Formula, System, Functional, Remark, Nearest-neighbour distance from Ge [Å]
interstitial Ge in organosilicate glass (SiCOH) where methyl groups number one-third of the Si atoms, "defect charge +1, energetically preferred site of each cell, arithmetic mean over cells", r2SCAN meta-GGA, this method missed its lab check; the glass is a bond-switching model, 2.14